[r2SCAN] tetragonal AgAu4Pd2Pt (space group P4/mmm): modulus of rigidity (G) = 35.6 GPa, elastic modulus = 99.6 GPa, lateral contraction ratio ν = 0.40, ρ = 16.4 g/cm^3, inverse volume compressibility = 166 GPa, universal anisotropy = 1.4
[r2SCAN] Sc2RhAl8 (space group P4/mmm): modulus of rigidity (G) = 75.1 GPa, elastic modulus = 181 GPa, lateral contraction ratio ν = 0.21, ρ = 3.64 g/cm^3, inverse volume compressibility = 103 GPa, universal anisotropy = 0.06
[r2SCAN] tetragonal NaP7 (space group I41/acd): modulus of rigidity (G) = 10.6 GPa, elastic modulus = 26.7 GPa, lateral contraction ratio ν = 0.26, ρ = 2.08 g/cm^3, inverse volume compressibility = 18.1 GPa, universal anisotropy = 0.75
[r2SCAN] orthorhombic GeIn2S4 (space group Pnma): modulus of rigidity (G) = 22.2 GPa, elastic modulus = 57.1 GPa, lateral contraction ratio ν = 0.29, ρ = 4.50 g/cm^3, inverse volume compressibility = 42.8 GPa, universal anisotropy = 0.41
[r2SCAN+rVV10] cubic AgIr4Te8 (space group F-43m): modulus of rigidity (G) = 14.7 GPa, elastic modulus = 40.7 GPa, lateral contraction ratio ν = 0.38, ρ = 9.13 g/cm^3, inverse volume compressibility = 58.7 GPa, universal anisotropy = 0.06
[r2SCAN+U+rVV10] monoclinic Br6RbV2 (space group C2/m): modulus of rigidity (G) = 8.4 GPa, elastic modulus = 22.1 GPa, lateral contraction ratio ν = 0.31, ρ = 3.78 g/cm^3, inverse volume compressibility = 16.9 GPa, universal anisotropy = 1.9
[r2SCAN+rVV10] trigonal Cl2O6S2Zn (space group P-3): modulus of rigidity (G) = 10.5 GPa, elastic modulus = 24.9 GPa, lateral contraction ratio ν = 0.19, ρ = 2.49 g/cm^3, inverse volume compressibility = 12.4 GPa, universal anisotropy = 2.1
[r2SCAN] monoclinic PdS5Ta2 (space group C2/m): modulus of rigidity (G) = 21.9 GPa, elastic modulus = 58.9 GPa, lateral contraction ratio ν = 0.35, ρ = 6.78 g/cm^3, inverse volume compressibility = 56.4 GPa, universal anisotropy = 18
[r2SCAN+rVV10] C10H12F2O2S (space group P21): modulus of rigidity (G) = 4.6 GPa, elastic modulus = 12.4 GPa, lateral contraction ratio ν = 0.34, ρ = 1.56 g/cm^3, inverse volume compressibility = 12.4 GPa, universal anisotropy = 5.3
[r2SCAN] orthorhombic Fe3NiP2 (space group Pmc21): modulus of rigidity (G) = 98.2 GPa, elastic modulus = 256 GPa, lateral contraction ratio ν = 0.30, ρ = 7.29 g/cm^3, inverse volume compressibility = 213 GPa, universal anisotropy = 0.13
[r2SCAN] monoclinic Al3Mg7 (space group C2/m): modulus of rigidity (G) = 29.7 GPa, elastic modulus = 74.4 GPa, lateral contraction ratio ν = 0.25, ρ = 2.06 g/cm^3, inverse volume compressibility = 50.4 GPa, universal anisotropy = 0.08
[r2SCAN] orthorhombic AsBiCd2O6 (space group Cmc21): modulus of rigidity (G) = 26.5 GPa, elastic modulus = 70.5 GPa, lateral contraction ratio ν = 0.33, ρ = 7.09 g/cm^3, inverse volume compressibility = 58.9 GPa, universal anisotropy = 2.3